DFT results

Crystal, Space group, System, Functional, Volume per atom [Å3/atom]
NaBrF, I4/mmm, -, r²SCAN-L, 19.1
tetragonal Zr2PdNiCu2In2, P-4m2, -, optPBE-vdW, 17.0
CeFe2Al3, P6/mmm, -, PET-OMat-S (machine-learned potential), 16.4
monoclinic LaYFe2CSi2, Cm, -, DFT-PBEsol, 16.0
Ta5Mn4Ir, P4/mmm, -1.2% uniaxial strain along [110], PET-OMat-S (machine-learned potential), 14.7
tetragonal Ru2Al3, I4/mmm, under biaxial strain of -0.5% in the (001) plane, DFT-PBEsol, 13.4
orthorhombic Zn2CuGaSe4, Fmm2, -, DFT-r2SCAN, 22.3
tetragonal V6Ga2C, I4/mmm, under biaxial strain of +1.5% in the (100) plane, DFT-PBEsol, 12.7